First-principles data

When Ni7Pd2 in P-62m is calculated with PBEsol, the softest optical mode frequency at q = 0 (negative if unstable) is 36.53 cm⁻¹.